Computed values

* 2H-aluminum nitride, O–Ga defect pair (O$_{\mathrm{N}}$–Ga$_{\mathrm{Al}}$), charge 0, spin 1/2, about Cs symmetry, nucleus: Al with 4 N at 1.87 to 1.90 Å, 6.27 Å from the atom with the most spin, mean of 2 alike: HSE (remark: this charge is never the stable one; rough, as it's sensitive to the k-mesh; the isotropic part lacks core polarization) a$_{iso}$(²⁷Al) 7.76 MHz, ²⁷Al anisotropic hyperfine constant b (A∥ = a + 2b) -0.12 MHz
* theta-alumina, H–N defect pair (H$_{\mathrm{i}}$–N$_{\mathrm{O}}$), charge +1, spin 1/2, on the O site with 3 Al at a mean 1.79 Å, about C1 symmetry, nucleus: Al with 5 O at 1.87 to 2.03 Å and 1 N at 1.91 Å, 1.91 Å from the atom with the most spin: DD-PBE0 on HSE06 geometries (remark: this charge is never the stable one; the isotropic part lacks core polarization) a$_{iso}$(²⁷Al) -29.5 MHz, ²⁷Al anisotropic hyperfine constant b (A∥ = a + 2b) 0.78 MHz